[DFT-r2SCAN] Zr2Ti3N5 (Immm, No. 71): volume = 10.6 Å³/atom
[DFT-r2SCAN] Hf3Ta2C5 (C2/m), neutral Hf-on-Ta antisite, 30-atom cell, from the pure elements: formation energy = -0.73 eV
[DFT-PBEsol] Lu2Pt(010) surface (Pnma, No. 62), 9.2 Å thick film: calculated band gap = 0.00 eV
[DFT-r2SCAN] Ti6MoCo5(001) surface (Immm, No. 71), 18.8 Å thick film (remark: doubtful): density of states within about 0.2 eV of the Fermi level = 0.594 states/eV per atom, spin polarisation near the Fermi level = 19.08 %, largest spin moment on one atom = 1.334 μB
[DFT-PBEsol] Mn2Pt5Zn (Pbam), (100) surface, 5.4 Å film: net magnetic moment = 1.06 μB/atom
[OFR2] MgNb2Ir2 (P4/mbm) (remark: doubtful: it includes the strain energy of another functional's geometry): formation energy = -0.42 eV/atom
[vdW-DF-C09] ScNi2Ge2 (I4/mmm, No. 139) (remark: doubtful: it includes the strain energy of another functional's geometry): formation energy = -0.58 eV/atom
[DFT-r2SCAN] Ag5Cu3 (P-4m2, No. 115), neutral vacant Ag site (site 3 of 4), supercell size: 32 atoms, chemical potential limit: Cu-rich: formation energy = 0.89 eV
[DFT-PBEsol] YZrSb (I4/mmm): density of states within about 0.4 eV of the Fermi level = 0.884 states/eV per atom
[DFT-r2SCAN] LaTl5Te4(110) surface (C2/m, No. 12), 8.9 Å thick film: ionization energy = 4.64 eV
[r2SCAN+SOC] La8Zn (I4/mmm, No. 139): calculated band gap = 0.00 eV
[HISS] GeSi3C3Sn(010) surface (Amm2, No. 38), 6.9 Å thick film (remark: doubtful): density of states within about 0.2 eV of the Fermi level = 0.349 states/eV per atom
[DFT-r2SCAN] SrZn2Ge2 (P4/nmm, No. 129): lattice constant a = 4.362 Å, lattice constant c = 10.62 Å, density = 5.978 g/cm³, mean distance to the nearest neighbour = 2.697 Å, shortest distance between two atoms = 2.483 Å
[DFT-r2SCAN] HfTi7N4(010) surface (Imm2, No. 44), 10.4 Å thick film: surface energy = 2.48 J/m2
[DFT (LDA)] ZrTaSi(100) surface (P4/nmm, No. 129), 7.6 Å thick film: density of states within about 0.2 eV of the Fermi level = 1.012 states/eV per atom
[DFT-PBEsol] CaPdAuAg(100) surface (I-4m2, No. 119), 8.3 Å thick film: surface energy = 1.01 J/m2